First-principles data

crystal	symmetry	system	method	remark	result
ilmenite-type MnNaCl3	-	neutral interstitial Cl, 30-atom cell, from the pure elements	PET-OMat-S (machine-learned potential)	-	defect formation enthalpy ΔH_f 0.18 eV
CsB3H3	Fm-3m	neutral missing B atom, 28-atom cell, from the pure elements	DFT-LDA	doubtful: it includes the strain energy of another functional's geometry	defect formation enthalpy ΔH_f 3.05 eV
SnMnSb2O8	Cmmm	-	HSE06 hybrid DFT	not the ground state	DOS near E_F (about ±0.4 eV) 0.074 states/eV per atom; spin polarisation near the Fermi level 98.43 %; highest spin magnetic moment among all atomic sites 4.364 μB
Mn2GeSe4	I-42m	-	PBEsol+DMFT	not the ground state	largest lasting magnetic moment of any d shell in the paramagnetic regime 4.797 μB; max. d-shell μ_inst 4.818 μB
Cu3Ga3Se2Te4	Cc	neutral Ga vacancy (next to 3 Se and 1 Te), 24-atom cell, from the pure elements	DFT (PBEsol)	-	defect formation enthalpy ΔH_f 1.92 eV
NpS2	P4/nmm	P substituting for S (8-fold site), 1 in 16	HISS	-	net spin magnetic moment per cell 31 μB; highest spin magnetic moment among all atomic sites 3.583 μB
RbScS2O8	P-3	neutral H interstitial, 36-atom cell	DFT (PBEsol)	doubtful: two programs disagree under PBEsol	highest spin magnetic moment among all atomic sites 0.369 μB
Ti-Ru-Fe compound Ti3Ru2Fe	P4/mmm	Mn substitutional on Ru, 25% Mn	HSE06 hybrid DFT	doubtful: the average over energy may be far from the value at the Fermi level itself, and can even change the other way	DOS near E_F (about ±0.4 eV) 0.178 states/eV per atom